DFT results

According to r2SCAN+D3(BJ), C10H4Cl5NO2S (P-1) (-3% uniaxial strain along [001], other dimensions held) (remark: doubtful) has an average electron effective mass of 4.04 mₑ.